Computed values

hydroxylated (1̄11) surface of monoclinic HfO₂ with 2.3 terminal and 2.3 bridging OH groups per nm², surface O atom (bonded to Hf, and to Zr of the adsorbate; accepting an H bond from O; level with the adsorbate-free surface's top heavy atom) beside the adsorbed product of the step O-Zr(NMe2)3* + H2O → O-Zr(NMe2)2(OH)* + HNMe2 (earlier: Zr(NMe2)4 binds at O-H and loses NMe2 as HNMe2), coverage 0.76 × 10¹⁴ cm⁻² by r2SCAN+rVV10 (remark: the product may have lower forms) -> bond length O-Hf 2.05 Å, bond length O-Zr (to the adsorbate) 1.94 Å, hydrogen-bond length from H to its acceptor (accepted from O) 1.90 Å